First-principles data

a-InGaZnO4 terminated by OH at an areal density of 6.9 nm⁻², band of the bend of OH bonded to Ga and In (the lower in wavenumber of 2 such; one mode per cell) at the reacting site before the step O-H* + Si(OEt)4 → O-Si(OEt)3* + EtOH, 1.2 nm² supercell by rev-vdW-DF2 (remark: not checked against measurements; one small patch, and a learned potential made the glass; less sure, as it couples to atoms that were held) -> absolute IR intensity A per cell (E-field perpendicular to the surface) 7.0 km/mol
clean Si(111)-2×2 with adatoms, band of the bend of SiH bonded to four Si (2 modes per cell) at the reacting site after the step PH3(g) → PH2* + H* (at an adatom and the nearest rest atom (bare Si and bare Si)), 1.5 nm² cell by r²SCAN+rVV10 (remark: not checked against measurements; the product may have lower forms) -> absolute IR intensity A per cell (E-field perpendicular to the surface) 0.0 km/mol
bare Al(111), band of the Mo-Cl stretch of Cl bonded to Mo (one mode per cell) at the reacting site after the step MoO2Cl2 → MoOCl2* + O*, 1.1 nm² cell by r²SCAN+rVV10 (remark: not checked against measurements; the product may have lower forms) -> absolute IR intensity A per cell (E-field perpendicular to the surface) 7.0 km/mol
Q³ α-cristobalite SiO2(101) surface (4.9 SiOH nm⁻²), band of the bend of OH bonded to Si (mixed with the Si-O stretch of OH bonded to Si; motion of the slab's own bonds; one mode per cell) at the reacting site before the step O-MoCl3(OH)* + H2O → O-MoCl2(OH)2* + HCl (earlier: MoCl5 binds at O-H and loses Cl as HCl, then H2O replaces the grafted group's Cl with OH, releasing HCl), 1.6 nm² supercell by GGA-PBEsol (remark: not checked against measurements) -> absolute IR intensity A per cell (E-field perpendicular to the surface) 0.2 km/mol
hydroxylated (-111)-oriented monoclinic HfO2 surface with 2.3 × 10¹⁴ terminal and 2.3 × 10¹⁴ bridging OH per cm², band of the skeletal bend at CH bonded to two C and Hf (mixed with the bend of CH bonded to two C and Hf; skeletal bend at Hf bonded to 10 C, Cl and O; the higher in wavenumber of 2 such; 4 modes per cell) at the reacting site after the step O-H* + HfCp2Cl2 → O-Hf(C5H5)2Cl* + HCl, 1.3 nm² supercell by r²SCAN+rVV10 (remark: not checked against measurements; the product may have lower forms) -> absolute IR intensity A per cell (E-field perpendicular to the surface) 0.2 km/mol
AlN(0001), with OH on three in four of the top Al atoms and H2O on the rest, band of the Al-O stretch of OH bonded to Al (mixed with the bend of OH bonded to Al; motion of the slab's own bonds; the higher in wavenumber of 2 such; 2 modes per cell), 1.0 nm² cell by rev-vdW-DF2 (remark: not checked against measurements; the slab has an unscreened polarization field) -> absolute IR intensity A per cell (E-field perpendicular to the surface) 60 km/mol
β-Si3N4(0001) covered with NH2 (6.0 nm⁻²) and NH (6.0 nm⁻²), band of the antisymmetric C-H stretch of CH3 bonded to C (12 modes per cell) at the reacting site after the step N-H* + Mo(NtBu)2(NMe2)2 → N-Mo(NtBu)2(NMe2)* + HNMe2, 1.5 nm² supercell by r²SCAN+rVV10 (remark: not checked against measurements; the product may have lower forms) -> absolute IR intensity A per cell (E-field perpendicular to the surface) 55 km/mol
p(2×2)-O on Ru(0001) at a quarter monolayer in hcp hollows, band of the antisymmetric deformation of CH3 bonded to C (mixed with the umbrella of CH3 bonded to C; the lower in wavenumber of 2 such; one mode per cell) at the reacting site after the step ZnEt2 → ZnEt* + Et*, 1.0 nm² supercell by r²SCAN+rVV10 (remark: not checked against measurements; the product may have lower forms) -> absolute IR intensity A per cell (E-field perpendicular to the surface) 0.0 km/mol